DFT results

Calculations on an O atom (neighbours Ga at 1.84 Å (which has 4 O), Zn at 1.90 Å (3 O), Zn at 2.13 Å (4 O), In at 2.37 Å (6 O); 3.01 Å from the defect) at an O vacancy (charge +2; the missing O was bonded to 1 In, 1 Ga and 1 Zn; nearest metals Zn at 2.4 Å, In at 2.9 Å, Ga at 3.2 Å, Ga at 3.3 Å and Ga at 3.4 Å) in amorphous mixed oxide of indium, gallium and zinc in the atomic proportions 1:3:2 with HSE06 ΔSCF on r2SCAN geometries (remark: not checked against measurements; a learned potential made the glass; without the cell's charged background, about 0.2 eV higher per unit of positive charge) yield a core-level O 1s binding-energy shift (relative to its element's mean in the defect-free film) of 0.81 eV.
With r2SCAN on PBEsol geometries, we obtain for aluminum atoms randomly occupying zirconium lattice sites in zirconium nitride (ZrN) (space group Fm3̄m, No. 225) (concentration 12% on the zirconium sublattice, 5.8 per 100 sites overall) a rough share of the projected density of states at the Fermi level (on Zr) of 82 %, a rough share of the projected density of states at the Fermi level (on N) of 18 % and a rough share of the projected density of states at the Fermi level (on Al) of 0.0 %.